DFT results

compound  symmetry  case  theory  remark  density of states within about 0.4 eV of the Fermi energy [states/eV per atom]
CoNi3Si8  Pmmm  -  SCAN  -  0.182
TiPdSi2  Pmc21  -  DFT (PBE)  -  0.474
Hf<sub>4</sub>C<sub>3</sub>N  No. 166  Cl<sub>C</sub> center (site 2 of 2), on 1 of 12 sublattice sites  rSCAN  -  0.220
BaCd<sub>3</sub>O<sub>4</sub>  No. 221  -  DFT (PBE)  doubtful  0.117
Hf<sub>2</sub>CS  No. 166  Br<sub>S</sub> center, on 1 of 7 sublattice sites  r2SCAN+rVV10  -  0.306
ordered Hf<sub>0.8</sub>Ti<sub>0.2</sub>N  No. 12  V<sub>N</sub><sup>0</sup> center (next to 6 Hf), 30-atom host supercell  SCAN  -  0.352
IrPt<sub>2</sub>Ni<sub>5</sub>Si<sub>8</sub>  No. 6  V<sub>Pt</sub><sup>0</sup> center (next to 1 Ir, 2 Ni, 1 Pt and 6 Si), 32-atom host supercell  DFT-LDA  -  0.279
A15 trimolybdenum silicide  -  N<sub>i</sub><sup>0</sup> center, 32-atom host supercell  DFT-LDA  -  0.490